First-principles data

crystal & system & method & mean distance from Cl to 2 Al neighbours (for the defect's Cl) [Å] \\
\hline
alpha-alumina & Cl-for-O substitution, C2-symmetric defect with net charge +1 & HSE06 at r2SCAN's lattice & 2.128 \\